MgSn(BO3)2 (R-3)
functional: DFT-HSE06
calculated lowest direct bandgap: 5.93 eV
calculated energy gap including spin-orbit interaction: 5.84 eV